First-principles data

We ran r²SCAN on tetragonal Ga2Pd2Y (I4/mmm) and found that its reflection dip wavelength λ_dip is 440 nm and its reflectivity at the dip wavelength is 39 %. When orthorhombic CdAmCsPo3 (Cmcm) is calculated with r2SCAN+rVV10, the nearest-neighbour bond length d(Cd–Po) is 2.90 Å, the nearest-neighbour bond length d(Am–Po) is 3.25 Å and the nearest-neighbour bond length d(Cs–Po) is 3.85 Å. When trigonal AgAsTeO6 (P-31c) is calculated with r2SCAN shifted to the HSE06 gap, the n∞ is 1.95, the clamped-ion dielectric permittivity ε(∞) is 3.80, the refractive index at 589 nm is 2.01, the long-wavelength birefringence is 0.059, the refractive-index anisotropy at 589 nm is 0.066 and the direct absorption onset at α = 1 μm⁻¹ is 2.77 eV. When orthorhombic MnV2 (Cmcm) is calculated with r²SCAN, the mean Bader basin volume V_Bader of V is 11.6 Å³ and the mean Bader basin volume V_Bader of Mn is 14.6 Å³.